Formula, Method, Result
selenium-doped Al39Ga9N48 subjected to −1% strain, "VASP (PBEsol, Makov-Payne)", depth of the transition level between the +1 and −1 charge states -0.268 eV; U parameter of the defect centre 0.641 eV; photoionisation energy 0.602 eV
Sn in Al34Ga14N48, "VASP (PBEsol, Makov-Payne)", depth of the transition level between the +1 and −1 charge states 0.0691 eV; U parameter of the defect centre -0.0403 eV; photoionisation energy 1.27 eV
Si in Al36Ga12N48, "Our DFT code (r2SCAN, Freysoldt)", depth of the transition level between the +1 and −1 charge states -0.476 eV; U parameter of the defect centre 1.05 eV; photoionisation energy 0.589 eV
Al32Ga12In4N48 containing tin as an impurity, "VASP (PBEsol, Makov-Payne)", depth of the transition level between the +1 and −1 charge states -0.296 eV; U parameter of the defect centre 0.674 eV
C in Al16Ga30B2N48 at −1.5% strain, "Our DFT code (r2SCAN, Freysoldt)", depth of the transition level between the +1 and −1 charge states 0.0506 eV; U parameter of the defect centre -0.0152 eV
Se in Al48N48, "VASP (PBEsol, Makov-Payne)", depth of the transition level between the +1 and −1 charge states -0.0913 eV; U parameter of the defect centre 0.359 eV; photoionisation energy 0.608 eV
Al28Ga20N48 containing selenium as an impurity, "Our DFT code (r2SCAN, Freysoldt)", depth of the transition level between the +1 and −1 charge states -0.543 eV; photoionisation energy 0.0799 eV
S in Al42In6N48, "Our DFT code (r2SCAN, Freysoldt)", depth of the transition level between the +1 and −1 charge states -0.447 eV; photoionisation energy 0.471 eV
silicon-doped Al36Ga10B2N48 subjected to −1% strain, "VASP (PBEsol, Makov-Payne)", depth of the transition level between the +1 and −1 charge states -0.352 eV; photoionisation energy 0.866 eV
carbon-doped Al12Ga33In3N48 subjected to −0.45% strain, "Our DFT code (r2SCAN, Freysoldt)", depth of the transition level between the +1 and −1 charge states -0.138 eV; U parameter of the defect centre 0.403 eV; photoionisation energy 0.924 eV
Al18Ga30N48 containing tin as an impurity, "VASP (PBEsol, Makov-Payne)", depth of the transition level between the +1 and −1 charge states -0.545 eV; U parameter of the defect centre 1.17 eV; photoionisation energy -0.0537 eV
tin-doped Al39Ga6In3N48 subjected to +1.5% strain, "Our DFT code (r2SCAN, Freysoldt)", depth of the transition level between the +1 and −1 charge states 0.106 eV; U parameter of the defect centre -0.118 eV; photoionisation energy 1.40 eV
Sn in Al38Ga8In2N48 at −2% strain, "VASP (PBEsol, Makov-Payne)", depth of the transition level between the +1 and −1 charge states 0.195 eV; U parameter of the defect centre -0.128 eV; photoionisation energy 1.41 eV
Al44Ga4N48 containing tin as an impurity, "VASP (PBEsol, Makov-Payne)", depth of the transition level between the +1 and −1 charge states 0.533 eV; U parameter of the defect centre -0.217 eV